Computed values

According to DFT-LDA, PtS4V (space group P2/m, #10) (remark: doubtful: it includes the strain energy of another functional's geometry) has a heat of formation of -0.66 eV per atom.

At the optB88-vdW level, InSb3Se3Te3 (space group R3m, #160) (remark: doubtful: it includes the strain energy of another functional's geometry) shows a heat of formation of -0.19 eV per atom.

According to r2SCAN meta-GGA, AgF5Li4 (space group I4/mmm, #139) (remark: doubtful: it includes the strain energy of another functional's geometry) has a heat of formation of -2.67 eV per atom.

At the GGA-PBEsol level, Pb2S2SeSn2Te (space group Pmm2, #25) (remark: doubtful: it includes the strain energy of another functional's geometry) shows a heat of formation of -0.39 eV per atom.

According to LAK, BiNaO3 (space group C2/m, #12) (remark: doubtful: it includes the strain energy of another functional's geometry) has a heat of formation of -1.28 eV per atom.

According to GGA-PBEsol, a sheet of V3SSe2Te3 (remark: doubtful: it includes the strain energy of another functional's geometry) has a heat of formation of -0.54 eV per atom.

According to PET-MAD-S 1.6 (machine-learned potential), Al2AsInP2 (space group Cm, #8) has a heat of formation of -0.58 eV per atom.

At the GGA-PBE level, Cd3S4Zn (space group Amm2, #38) (Ima2-type ordering) shows a heat of formation of -0.66 eV per atom.

According to GGA-PBEsol, AlCo2CuO4 (space group C2/m, #12) has a heat of formation of -1.10 eV per atom.

According to DFT-LDA, BiO6Pb2Ta (space group Pmm2, #25) (remark: doubtful: it includes the strain energy of another functional's geometry) has a heat of formation of -1.93 eV per atom.

According to vdW-DF2, CdSnO3 (space group Pca21) (remark: doubtful: it includes the strain energy of another functional's geometry) has a heat of formation of -1.37 eV per atom.

At the GGA-PBEsol level, Fe2Co2PtNi (space group P4mm) (remark: doubtful: it includes the strain energy of another functional's geometry) shows a heat of formation of -0.02 eV per atom.

According to MACE-MPA-0 (machine-learned potential), CsPbSnI5 (space group Fmmm) has a heat of formation of -0.97 eV per atom.

At the PW91 level, AsCu2Mn2Pb (space group P4mm, #99) (remark: doubtful: it includes the strain energy of another functional's geometry) shows a heat of formation of 0.21 eV per atom.

According to GGA-PBE, NbWS4 (space group P-6m2) (remark: doubtful: it includes the strain energy of another functional's geometry) has a heat of formation of -0.93 eV per atom.

At the MACE-MPA-0 (machine-learned potential) level, As2Ba2Cd (space group Cmc21, #36) shows a heat of formation of -0.93 eV per atom.

According to SevenNet-l3i5 (machine-learned potential), KLiNbO6Ta (space group R3, #146) has a heat of formation of -2.52 eV per atom.

According to GGA-PBE, N7Sc4Y3 (space group C2/m, #12) (C2/m ordering, 48% unlike pairs) has a heat of formation of -1.79 eV per atom.

According to GGA-PBEsol, ClLaS4Sc2 (space group P4/mmm, #123) has a heat of formation of -1.96 eV per atom.

At the PBE+D3(BJ) level, Zn2SbI (space group P3m1) shows a heat of formation of -0.18 eV per atom.

According to GGA-PBE, AgAuHgSe4Si (space group I-4, #82) (remark: doubtful: it includes the strain energy of another functional's geometry) has a heat of formation of -0.17 eV per atom.

At the rSCAN level, O9Pb3SnZr2 (space group P4mm, #99) (remark: doubtful: it includes the strain energy of another functional's geometry) shows a heat of formation of -2.38 eV per atom.

At the GGA-PBEsol level, Ba3HfZr2O9 (space group P4/mmm) shows a heat of formation of -3.40 eV per atom.

At the rev-vdW-DF2 level, TiSi3C4 (space group P3m1) shows a heat of formation of -0.19 eV per atom.